[RPBE on rescaled PBEsol geometries] CoAl (Pm-3m), free-standing 1.2 nm thick (110) film, 6 atomic layers, with 8.9 N atoms/nm² adsorbed in an ordered layer on the top face: density of states at the Fermi energy per conductor atom = 0.494 states/(eV atom)